Computed values

* TaIrAl2 (Fm-3m): DFT-r2SCAN density 11.81 g/cm³, energy above competing phases 390 meV/atom, cohesive energy 5.92 eV/atom, states at Fermi level 0.449 per eV per atom
* chalcopyrite BeSnAs2: DFT-r2SCAN volume 22.2 Å³ per atom
* tetragonal Li3NbS4 (I-42m, #121): DFT-r2SCAN density 2.31 g/cm³, cohesive energy 4.21 eV/atom; vs experiment: Li3NbS4 (rock salt): density 2.92 g/cm³ (powder, mechanochemically prepared, may contain amorphous phase, gas pycnometry)
* TiO2-II (Pbcn, #60): r2SCAN+rVV10 magnetic moment 0.00 μB per atom